DFT results

Formula; Case; Method; P 3p weight in the hole orbital created by vertical ionization [%]; C 2p weight in the hole orbital created by vertical ionization [%]; H 1s weight in the hole orbital created by vertical ionization [%]; B 2p weight in the hole orbital created by vertical ionization [%]; P 3s weight in the hole orbital created by vertical ionization [%]; rms radius of the orbital vacated by ionization without geometry relaxation [Å]
gaseous BMe3(PMe3); name: trimethyl(trimethylphosphine)boron; ωB97M-V//ωB97X-D3(BJ); 30; 29; 17; 15; 6; 2.1